Q: What does transition-state theory on HSE06-D3(BJ)//r²SCAN+rVV10 give for the reaction O-H* + MoCl5 → O-MoCl4* + HCl at a full inhibitor layer of acetylacetone (enol) (bound by Hacac + OH* → C5H7O2* + H2O; 3.3 per nm²) on a-HfO2 with a surface OH coverage of 6.7 per nm² (1.19 nm² cell, gas at 10 Pa) (remark: not checked against measurements; a product has no bond to the surface, and might desorb; a surface atom is drawn up, over an unknown barrier; from a constrained structure, not a true saddle; one patch of a glass that a learned potential made; with estimated vibrations)?
A: The log10 of the rate constant of the reverse reaction in s⁻¹ at 400 °C is 2.5.